Simulation summary

tetragonal P42/nmc ZrO<sub>2</sub> co-doped with Ta on 3.12% of cation sites and N on 1.56% of anion sites (zero pressure, one Zr<sub>31</sub>TaO<sub>63</sub>N SQS) was studied in LDA (remark: not checked against measurements), where its average high-frequency dielectric constant ε<sub>∞</sub> equals 5.68.
tetragonal (P42/nmc) ZrO2 with Ge on 3.12% of the cation sites and Ti on 3.12% of the cation sites (stress-free, one quasi-random Zr30GeTiO64 cell) was studied in r²SCAN (remark: not checked against measurements; the cell is held, and may deform if free), where its average high-frequency dielectric constant ε<sub>∞</sub> equals 5.07.
Within HSE, P21/c monoclinic ZrO<sub>2</sub> with 3.12% Ga and 3.12% Sc cation-site substitution and 1.56% compensating O-site vacancies (zero pressure, one Zr<sub>30</sub>GaScO<sub>63</sub> SQS) (remark: not checked against measurements) is found to have an average high-frequency dielectric constant ε<sub>∞</sub> of 4.47.
Within r2SCAN+rVV10, monoclinic (P21/c) ZrO2 with La on 12.5% of the cation sites and compensating vacancies on 3.12% of the O sites, with the dopants clustered on neighbouring sites (stress-free, Zr28La4O62 cell) (remark: not checked against measurements; a more distorted form of the stress-free monoclinic phase is lower) is found to have an average high-frequency dielectric constant ε<sub>∞</sub> of 4.78.
t-ZrO<sub>2</sub>:La (P42/nmc) with 6.25% La on the cation sublattice and 1.56% charge-compensating V_O on the O sublattice (-2% biaxial strain relative to the polar phase's (111) plane, lowest-energy orientation for this phase, one Zr<sub>30</sub>La<sub>2</sub>O<sub>63</sub> SQS cell) was studied in r2SCAN+rVV10 (remark: not checked against measurements), where its average high-frequency dielectric constant ε<sub>∞</sub> equals 5.03.
monoclinic (P21/c) HfO2 with La on 12.5% of the cation sites and compensating vacancies on 3.12% of the O sites, with the dopants clustered on neighbouring sites (Hf<sub>28</sub>La<sub>4</sub>O<sub>62</sub> supercell, zero stress) was studied in GGA-PBEsol (remark: not checked against measurements), where its average high-frequency dielectric constant ε<sub>∞</sub> equals 4.89.
Hf<sub>0.5</sub>Zr<sub>0.5</sub>O<sub>2</sub>:La,P (6.25 and 6.25 cat%, respectively) in the monoclinic P21/c phase (zero pressure, one Hf<sub>14</sub>Zr<sub>14</sub>La<sub>2</sub>P<sub>2</sub>O<sub>64</sub> SQS) was studied in HSE (remark: not checked against measurements), where its average high-frequency dielectric constant ε<sub>∞</sub> equals 4.21.
tetragonal P42/nmc HfO<sub>2</sub> co-doped with Y on 12.5% of cation sites and F on 6.25% of anion sites (zero pressure, one Hf<sub>28</sub>Y<sub>4</sub>O<sub>60</sub>F<sub>4</sub> SQS) was studied in GGA-PBEsol (remark: not checked against measurements; the tetragonal cell is distorted, and is tetragonal only on average), where its average high-frequency dielectric constant ε<sub>∞</sub> equals 4.90.
t-HfO<sub>2</sub>:Fe (P42/nmc) with 12.5% Fe on the cation sublattice and 3.12% charge-compensating V_O on the O sublattice (zero pressure, one Hf<sub>28</sub>Fe<sub>4</sub>O<sub>62</sub> SQS) was studied in HSE (remark: not checked against measurements; the tetragonal cell is distorted, and is tetragonal only on average), where its average high-frequency dielectric constant ε<sub>∞</sub> equals 4.50.
polar orthorhombic (Pca21) ZrO2 with Gd on 6.25% of the cation sites, Si on 3.12% of the cation sites and compensating vacancies on 1.56% of the O sites (stress-free, one quasi-random Zr29Gd2SiO63 cell) was studied in HSE (remark: not checked against measurements), where its average high-frequency dielectric constant ε<sub>∞</sub> equals 4.56.
polar orthorhombic (Pca21) Hf<sub>0.5</sub>Zr<sub>0.5</sub>O<sub>2</sub> with Gd on 18.8% of the cation sites and compensating vacancies on 4.69% of the O sites (zero pressure, one Hf<sub>13</sub>Zr<sub>13</sub>Gd<sub>6</sub>O<sub>61</sub> SQS) was studied in GGA-PBEsol (remark: not checked against measurements; the polar phase is strongly distorted; a more distorted form of the stress-free polar phase is lower), where its average high-frequency dielectric constant ε<sub>∞</sub> equals 5.10.
Within HSE, Ge:ZrO<sub>2</sub> (tetragonal P42/nmc, 12.5 cat.% Ge, clustered on adjacent cation sites) (Zr<sub>28</sub>Ge<sub>4</sub>O<sub>64</sub> supercell, zero stress) (remark: not checked against measurements) is found to have an average high-frequency dielectric constant ε<sub>∞</sub> of 4.63.
cerium-doped HfO<sub>2</sub> in the polar Pca2_1 phase, Ce on 3.12% of cation sites (zero pressure, one Hf<sub>31</sub>CeO<sub>64</sub> SQS) was studied in GGA-PBEsol (remark: not checked against measurements), where its average high-frequency dielectric constant ε<sub>∞</sub> equals 5.23.
Within LDA, 6.25 cat.% Ce-doped tetragonal HfO<sub>2</sub> (P42/nmc), dopants filling adjacent cation planes in turn normal to the polar-phase c axis (Hf<sub>30</sub>Ce<sub>2</sub>O<sub>64</sub> supercell, zero stress) (remark: not checked against measurements) is found to have an average high-frequency dielectric constant ε<sub>∞</sub> of 5.41.
Hf<sub>0.5</sub>Zr<sub>0.5</sub>O<sub>2</sub>:In,Nb (12.5 and 12.5 cat%, respectively) in the monoclinic P21/c phase (zero pressure, one Hf<sub>12</sub>Zr<sub>12</sub>In<sub>4</sub>Nb<sub>4</sub>O<sub>64</sub> SQS) was studied in GGA-PBEsol (remark: not checked against measurements), where its average high-frequency dielectric constant ε<sub>∞</sub> equals 5.34.
Within HSE, monoclinic (P21/c) Hf0.5Zr0.5O2 with Ca on 6.25% of the cation sites and compensating vacancies on 3.12% of the O sites (stress-free, one quasi-random Hf15Zr15Ca2O62 cell) (remark: not checked against measurements) is found to have an average high-frequency dielectric constant ε<sub>∞</sub> of 4.27.